Hf<sub>3</sub>Pd<sub>2</sub>In<sub>3</sub> [P-62m, no. 189], (10-10) surface, d<sub>slab</sub> = 6.4 Å; DFT (r2SCAN); γ<sub>surf</sub>: 1.77 J m-2
PdPt<sub>3</sub>Cu<sub>4</sub> [Im-3m, no. 229]; hybrid DFT (HSE06) (remark: doubtful: it includes the strain energy of another functional's geometry); formation energy: -0.17 eV/atom
GeSiC [I-4m2, no. 119], (100) surface, d<sub>slab</sub> = 8.3 Å; DFT (r2SCAN); γ<sub>surf</sub>: 1.45 J m-2
LiTl<sub>2</sub>TiCl<sub>6</sub> [R-3, no. 148]; hybrid DFT (HSE06); max. atomic spin moment m<sub>s</sub>: 0.891 μB
NiAl5 [P4/mmm], (110) surface, 9.9 Å film; DFT (r2SCAN); γ<sub>surf</sub>: 1.26 J m-2
Ta<sub>2</sub>PtAl<sub>3</sub> [P6<sub>3</sub>/mmc, no. 194]; DFT (r2SCAN); atomic volume: 15.4 Å^3/atom
InN [F-43m], P substituting for N, 1 in 16; hybrid DFT (HSE06); calculated widest band gap in the vicinity of the Fermi level: 0.370 eV; calculated energy gap between occupied and unoccupied states: 0.370 eV; vs experiment: undoped InN (zincblende, F-43m): band gap = 0.61 eV (direct)
Pt12Si3Ge [P-42m]; DFT (r2SCAN) (remark: doubtful: the cell and its end members may not have kept one structure); ΔH<sub>mix</sub> relative to Pt<sub>3</sub>Ge (I4/mcm) and Pt<sub>3</sub>Si (I4/mcm): 2.184 meV per atom
HfZr2TaSe8 [P2/m], neutral Hf-on-Zr antisite (site 2 of 2), 24-atom cell; MS0; density of electronic states g(E) within roughly 0.4 eV on either side of the Fermi level: 0.293 states/eV per atom
Ca3Cu2Ni2As4 [P-3m1], neutral Cu-on-As antisite (4-fold site), 33-atom cell, from the pure elements; DFT (LDA) (remark: doubtful: it includes the strain energy of another functional's geometry); E<sub>f</sub>: 2.65 eV
ordered In<sub>0.75</sub>Ga<sub>0.25</sub>As [P3m1, no. 156], neutral Ga antisite on the In site (Ga<sub>In</sub>) (site 2 of 3), 32-atom cell, chemical potentials of the pure elements; r2SCAN+SOC (remark: doubtful: it includes the strain energy of another functional's geometry); E<sub>f</sub>: -0.03 eV
Hf<sub>2</sub>AlB<sub>6</sub> [P6/mmm, no. 191], (10-10) surface, d<sub>slab</sub> = 4.6 Å; mBEEF (remark: doubtful: it includes the strain energy of another functional's geometry); γ<sub>surf</sub>: 3.33 J m-2
Al2InGa3PAs5 [R3]; DFT-PBEsol; formation energy: -0.32 eV/atom
ThAu2In [Fm-3m], (110) surface, 10.0 Å film; r2SCAN+SOC; E<sub>vac</sub> − E<sub>F</sub>: 3.99 eV
Li<sub>2</sub>BiSbTe<sub>4</sub> [P2/m, no. 10]; rev-vdW-DF2; calculated widest band gap in the vicinity of the Fermi level: 0.824 eV; calculated energy gap between occupied and unoccupied states: 0.824 eV
Rb, film with its surfaces parallel to the (001) planes, approximately 11 Å thick, with Cs on the outermost Rb sites; DFT-PBEsol (remark: doubtful); density of electronic states g(E) within roughly 0.2 eV on either side of the Fermi level: 1.257 states/eV per atom
MnNiS<sub>4</sub> [Imma, no. 74]; r2SCAN+rVV10 (remark: not the ground state); density of electronic states g(E) within roughly 0.4 eV on either side of the Fermi level: 0.272 states/eV per atom; spin polarization P close to the Fermi level: -6.65 %; max. atomic spin moment m<sub>s</sub>: 3.006 μB
IrGe<sub>4</sub> [P3<sub>1</sub>21, no. 152], Sn atom occupying a Ge lattice site (Sn<sub>Ge</sub>) (site 2 of 3), sublattice concentration 1/24; hybrid DFT (HSE06); substitution energy E<sub>sub</sub>: 0.17 eV
NaLi<sub>3</sub>H<sub>4</sub>Se<sub>4</sub> [P2, no. 3]; DFT (r2SCAN); direction-averaged hole mass m<sub>h</sub> (harmonic mean): 0.976 m₀; G<sub>H</sub>: 5.79 GPa; VRH Young's modulus: 15.57 GPa; highest phonon frequency at q = 0 for the cell used in the calculation: 2380 1/cm; ν<sub>H</sub>: 0.344; v<sub>L</sub> (polycrystal): 3.095 km s⁻¹
ordered GeSe<sub>0.75</sub>Te<sub>0.25</sub> [P2<sub>1</sub>/m, no. 11]; DFT (LDA); direction-averaged hole mass m<sub>h</sub> (harmonic mean): 0.461 m₀
Bi2O2BrI, neutral Bi-on-I antisite in a sheet, 24-atom cell; DFT (r2SCAN); thickness excluding van der Waals radii: 6.335 Å; mean radial shift ⟨Δr⟩ of the defect's first neighbours (negative if inward): -0.007 Å; maximum displacement of a host atom from its unrelaxed position: 0.063 Å
SrPb4Se5 [Immm], (010) surface, 9.2 Å film; hybrid DFT (HSE06); calculated minimum direct band gap: 1.680 eV
ScBi<sub>2</sub>S<sub>4</sub>Br [C2/m, no. 12], neutral S antisite on the Bi site (S<sub>Bi</sub>), 48-atom supercell; DFT (r2SCAN); net spin magnetic moment per cell: 1 μB; max. atomic spin moment m<sub>s</sub>: 0.226 μB
Ta<sub>5</sub>Nb<sub>6</sub>Pd [Immm, no. 71]; MACE-MPA-0 (machine-learned potential); lowest q = 0 optical phonon frequency ν<sub>opt</sub> (minus sign if imaginary): 87.37 1/cm
Pb<sub>4</sub>SnSeTe<sub>4</sub> [I4mm, no. 107]; DFT-PBEsol; atomic volume: 32.0 Å^3/atom
Zr<sub>2</sub>CoGe [P2<sub>1</sub>/m, no. 11], (001) surface, d<sub>slab</sub> = 20.6 Å; DFT (r2SCAN); E<sub>vac</sub> − E<sub>F</sub>: 2.86 eV
W<sub>3</sub>CrB<sub>4</sub> [Imm2, no. 44], (100) surface, d<sub>slab</sub> = 7.7 Å; SG4; E<sub>vac</sub> − E<sub>F</sub>: 4.58 eV
Mg3Cd3S4Te2 [Cm], neutral Te vacancy (next to 3 Cd and 1 Mg), 36-atom cell; DFT (r2SCAN); mean radial shift ⟨Δr⟩ of the defect's first neighbours (negative if inward): -0.303 Å; maximum displacement of a host atom from its unrelaxed position: 0.950 Å
SrScPt<sub>2</sub>Zn [I-4m2, no. 119], (100) surface, d<sub>slab</sub> = 4.2 Å; hybrid DFT (HSE06); calculated VBM–CBM gap: 0.00 eV
Pd<sub>5</sub>SnSe<sub>2</sub>, Mn atom occupying a Pd lattice site (Mn<sub>Pd</sub>) (10-fold site) in a sheet, sublattice concentration 1/20; r2SCAN+rVV10; substitution energy E<sub>sub</sub>: -0.48 eV
rhombohedral YLi2RbCl6 [R-3, no. 148]; hybrid DFT (HSE06); calculated VBM–CBM gap: 6.75 eV
Mn<sub>3</sub>Fe<sub>2</sub>Co<sub>2</sub> [R3m, no. 160], (11-20) surface, d<sub>slab</sub> = 3.6 Å; DFT-PBEsol (remark: doubtful); γ<sub>surf</sub>: 3.10 J m-2